1. cadmium(II) telluride (space group I4_1md): r2SCAN+D4 formation energy from the elements -0.20 eV per atom [experiment: CdTe (zincblende, F-43m): formation enthalpy = -22.1 kcal/mol]
2. As4Cu2Rb (space group P4_2/mmc): r2SCAN+rVV10 formation energy from the elements -0.09 eV per atom
3. Fe4Rh3Ru (space group P4/mmm): DFT (r2SCAN) formation energy from the elements -0.17 eV per atom
4. Co4NiRu (space group P-6): DFT (r2SCAN) formation energy from the elements 0.09 eV per atom
5. Cu2S4TiZn (space group P222): DFT (r2SCAN) formation energy from the elements -0.80 eV per atom
6. B2Mn4MoSi (space group I4/mcm): DFT (r2SCAN) formation energy from the elements -0.28 eV per atom
7. ZrVW (space group Cmcm): DFT-PBE formation energy from the elements -0.08 eV per atom
8. AgF3Mn (space group Imma): r2SCAN+U formation energy from the elements -2.24 eV per atom